Simulation summary

HSE run on Mg₂Ba₃(1 0 1) surface (P4/mmm), 16.8 Å film finished: density of states N(E) averaged over approximately EF ± 0.2 eV = 0.997 states/eV per atom
PET-OMat-S (machine-learned potential) run on Al₃Ru₅Ti₂ (P2/m) finished: Voigt–Reuss–Hill shear modulus = 95.16 GPa, E_Hill = 246.3 GPa, ν (Hill average) = 0.294, polycrystalline longitudinal sound velocity = 6.351 km s⁻¹, polycrystalline shear wave velocity = 3.431 km s⁻¹, Debye temperature ΘD from the average sound velocity = 472.9 K
HSE run on AgGaTe₂ (silver gallium telluride) (R3m), (11-20) slab, 11.1 Å film finished: ionization potential = 5.29 eV
DFT-LDA run on MgZr3Sc3Sn (Pm) finished: average volume per atom = 21.2 Å³/atom
vdW-DF-C09 run on Mo₂Ta₅, (0001)-oriented slab, about 13 Å thick ({111} on the underlying cubic axes), with V for the outermost Ta finished: net spin moment = 0.24 μ_B/atom
rev-vdW-DF2 run on ordered WS₀.₅SeTe₀.₅ (P3m1), neutral W vacancy (next to 3 Se and 3 Te), 24-atom cell (remark: doubtful: the moment doesn't fit the electron count, so bands are partly filled on this k-mesh) finished: net spin magnetisation per cell = 0.741 Bohr magnetons, largest local spin magnetic moment μ_spin = 0.106 Bohr magnetons
r²SCAN run on Ti4Ir3 (P63/m), neutral C interstitial, 28-atom cell finished: density of states N(E) averaged over approximately EF ± 0.4 eV = 0.677 states/eV per atom
r²SCAN run on ordered Cs₀.₇₅K₀.₂₅HfTe₂ (R3m) finished: ΔEf = -1.03 eV atom⁻¹